Calculations on I4/mmm Sr4P2O(001) on R-3c AlF3(10-14), fit 3 with r2SCAN+rVV10 yield a separation work of 0.922 J/m^2, a d$_{min}$ (film–substrate) of 2.22 Å and an interface dipole Δ of -4.00 eV.
Calculations on a film of PtTe(0001) on Cu(100), fit 3 with r2SCAN+rVV10 yield a separation work of 1.51 J/m^2, a d$_{min}$ (film–substrate) of 2.49 Å and a contact potential V$_c$ of 0.176 eV.
Calculations on a film of Bi$_3$Se$_4$(0001) on CuAu$_3$(111) with r2SCAN+rVV10 yield a separation work of 0.717 J/m^2, a d$_{min}$ (film–substrate) of 2.62 Å and a contact potential V$_c$ of -0.588 eV.
Calculations on Fddd TiSi2(010) on P212121 BeO2H2(001), fit 3 with r2SCAN+rVV10 (remark: this method failed a lab check: work of separation) yield a separation work of 0.943 J/m^2.
Calculations on P-4m2 AlInP2(100) [zincblende (110)] on Fm-3m PoO2(110) with r2SCAN+rVV10 yield a separation work of 2.07 J/m^2, a d$_{min}$ (film–substrate) of 1.78 Å and an interface dipole Δ of 2.18 eV.
With r2SCAN+rVV10, we obtain for R-3m Ti5Al2C3(0001) on Fm-3m TaN(100) a separation work of 3.79 J/m^2, a d$_{min}$ (film–substrate) of 2.03 Å and a contact potential V$_c$ of 1.74 eV.
Calculations on a film of MgAl$_2$Se$_4$(0001) on La$_2$Pd$_2$O$_5$(100) with r2SCAN+rVV10 yield a separation work of 0.327 J/m^2, a d$_{min}$ (film–substrate) of 3.00 Å and an interface dipole Δ of -0.0188 eV.
Calculations on Pnma Ir2Si(010) on P-1 HfZrO4(001) [baddeleyite (001)], fit 2 with r2SCAN+rVV10 (remark: this method failed a lab check: work of separation) yield a separation work of 1.64 J/m^2.
With r2SCAN+rVV10, we obtain for a film of HoMg(110) on IrF$_3$(01$\bar{1}$2) (remark: this method failed a lab check: work of separation) a separation work of 4.70 J/m^2.
Calculations on a film of CaCrO$_4$(101) on GaSb(110) with r2SCAN+rVV10 yield a separation work of 0.369 J/m^2, a d$_{min}$ (film–substrate) of 1.92 Å and an interface dipole Δ of 2.09 eV.
With r2SCAN+rVV10, we obtain for a film of Nb(100) on BiGaO$_3$(001) (remark: this method failed a lab check: work of separation) a separation work of 2.20 J/m^2.
Calculations on Fm-3m Pt(111) on C2/m In2Si2O7(010), fit 3 with r2SCAN+rVV10 (remark: this method failed a lab check: work of separation) yield a separation work of 1.64 J/m^2.